## CsAgAu2Se2 (C2/m, No. 12), ordered C2/m structure with 33% unlike-atom pairs
PBEsol+D3(BJ) results
remark: doubtful: it includes the strain energy of another functional's geometry
energy relative to the C2/m order with 67% unlike pairs: 3.944 meV/atom

## FrAgCu2S2 (C2/c), C2/c order
GGA-PBEsol results
energy relative to the C2/m order with 67% unlike pairs: 1.687 meV/atom